Simulation summary

HfPd2Ag in #123 | HSE12s | calculated bandgap energy 0.00 eV
Hf23WO6 in C2 | DFT (r2SCAN) | electronic density of states near the Fermi level (within about 0.4 eV) 0.545 states/eV per atom
HfTi2Te6, vanadium-on-Ti substitution in a sheet, 1 in 8 | DFT (r2SCAN) (remark: doubtful: the moment doesn't fit the electron count, so bands are partly filled on this k-mesh) | calculated highest occupied to lowest unoccupied eigenvalue gap 0.000 eV
La2CuZnSi2 in #187, neutral V_La, 24-atom cell | DFT-PBEsol | electronic density of states near the Fermi level (within about 0.4 eV) 0.568 states/eV per atom